Calculated properties

According to GFN1-xTB (tight binding), titanium nitride (Ti₄N₅) (space group I4/m) has a volume of 9.4 Å³ per atom.
According to DFT-PBEsol, AgAlGeO₄ (space group I-4) (remark: doubtful: two programs disagree under PBEsol) has a lattice thermal conductivity across the c axis at 300 K of 2.188 W/(m K).
At the DFT (r2SCAN) level, intermetallic CaPd₂Sn (space group P4/mmm) shows a lattice constant a of 4.706 Å, a lattice constant c of 3.447 Å, a density of 8.083 g/cm³ and a mean distance to the nearest neighbour of 2.917 Å.
According to hybrid DFT (HSE06), lutetium tantalum niobium oxide (Lu₂TaNbO₈) (space group P2) has a calculated band gap of 5.17 eV.
According to MACE-MPA-0 (machine-learned potential), hafnium ruthenium silicide (HfRu₂Si₂) (space group I4/mmm) has an elastic constant C44 of 39.19 GPa, a Poisson's ratio (Hill average) of 0.349, a longitudinal speed of sound in a polycrystal of 5.612 km/s, a transverse speed of sound in a polycrystal of 2.702 km/s and an elastic Debye temperature of 361.0 K.
According to hybrid DFT (HSE06), intermetallic Ti₃Nb₃W₂Al₄ (space group I4/mmm) has a calculated band gap of 0.00 eV.
According to DFT-PBEsol, intermetallic TiPtZn (space group P4mm) has a resistivity times mean free path, ρλ (in the basal plane) of 8.329 10⁻¹⁶ Ω m², a resistivity times mean free path, ρλ (along c) of 16.03 10⁻¹⁶ Ω m², a Poisson's ratio (Hill average) of 0.301, a longitudinal speed of sound in a polycrystal of 4.768 km/s, a transverse speed of sound in a polycrystal of 2.543 km/s and an elastic Debye temperature of 346.1 K.
According to DFT-PBEsol, La₂Cu₂GeSn (space group P-6m2) has a bulk modulus of 79 GPa.
According to PET-OMAD-S (machine-learned potential), indium aluminum nitride (InAl₃N₄) (space group Pm) ((010) in-plane biaxial strain of +2%) has a volume of 11.9 Å³ per atom.
At the r2SCAN+rVV10 level, HfV₂S₄Se₂ (space group P-3m1) shows a lowest optical phonon at the zone centre (negative if imaginary) of 23.46 cm⁻¹.
According to DFT (r2SCAN), BaSrPdAg (space group Amm2) (-2% biaxial strain in the (001) plane) has a volume of 30.7 Å³ per atom.
According to WC, RbAlSi (space group P-6m2) has a volume of 29.7 Å³ per atom.
According to PBEsol+DMFT, intermetallic Sc₂Co₃Ga (space group R-3m) (uniaxial strain ∥ [1-100]: -1%) has a largest lasting moment of a d shell in the paramagnet of 0.308 μB, a largest instantaneous moment of a d shell of 1.453 μB and a mass enhancement of the quasiparticles of 1.423.
At the DFT (r2SCAN) level, Cs2AgAuTiS4 (space group C222) (at 2 GPa) shows a volume of 26.2 Å³ per atom.
According to HISS, Be4Te3Se (space group Amm2) (+3% biaxial strain in the (010) plane, other dimensions held) has a lowest optical phonon at the zone centre (negative if imaginary) of 39.66 cm⁻¹.
According to HSEsol, Ba (space group Im-3m) ((001) in-plane biaxial strain of -1.5%) has a density of states within about 0.2 eV of the Fermi level of 1.057 states/eV per atom, a mean Fermi velocity of 4.416 10⁵ m/s, an energy relative to the unstrained cell of 0.868 meV/atom and a mean in-plane stress, positive in tension of -0.159 GPa.